| compound | system | theory | remark | result |
|---|---|---|---|---|
| gaseous AlCl2(hfac) | name: dichloro(hexafluoroacetylacetonato)aluminium | ωB97M-V//ωB97X-D3(BJ) | - | C 2p contribution to the orbital occupied by the extra electron at the optimized anion geometry 65 %; O 2p contribution to the orbital occupied by the extra electron at the optimized anion geometry 25 %; F 2p contribution to the orbital occupied by the extra electron at the optimized anion geometry 5 %; contribution from outside the free atoms' occupied shells to the extra electron's orbital in the optimised anion 4 %; √⟨r²⟩ of the excess-electron orbital at the anion's equilibrium structure 1.9 Å |
| Cl substituting for Al at the Σ3 (112)[1-10] symmetric tilt grain boundary in CsCl-type NiAl | areal solute density 4.98 atoms/nm² | LAK + Landauer transport | the same calculation in r2SCAN missed its lab check on pure metals' clean boundaries; the solute changed the boundary's structure; may not be converged | change in specific resistance relative to the clean grain boundary 0.931 fΩ m²; RA product 1.24 fΩ m²; ⟨R⟩, average electron reflection probability 56.4 %; Landauer–Büttiker conductance per unit area 0.4556 ×10¹⁵ S/m² |